According to r2SCAN+rVV10, CsLiBr2 (P4/nmm) has a magnetic moment of 0.0 μB per atom. At the HSE06+D3 level, orthorhombic Bi4TlO4Cl7 (C222_1, No. 20) shows a magnetic moment of 0.0 μB per atom. At the GGA-PBE level, hexagonal Ru2Ac (P6_3/mmc, No. 194) shows a magnetic moment of 0.0 μB per atom. According to r2SCAN+rVV10, cubic HgLu2S4 (Fd-3m, No. 227) has a magnetic moment of 0.0 μB per atom. According to r2SCAN+rVV10, trigonal CuPbI3 (P3m1, No. 156) has a magnetic moment of 0.0 μB per atom. According to r²SCAN, tetragonal Ir2OsNi (P4/mmm, No. 123) has a magnetic moment of 0.2 μB per atom. At the r²SCAN level, cubic IrMnTiSi (F-43m, No. 216) shows a magnetic moment of 0.0 μB per atom. At the r²SCAN level, hexagonal MoB2P4 (P6_3/mmc, No. 194) shows a magnetic moment of 0.0 μB per atom.